DFT results

Compound & Space group & Theory & First-neighbor distance r(Co–Co) [Å] & Y–Co nearest-neighbor distance [Å] & Sr–Y nearest-neighbor distance [Å] \\
\hline
SrY12Co6 & Im-3, cubic & r2SCAN & 2.18 & 2.69 & 3.69 \\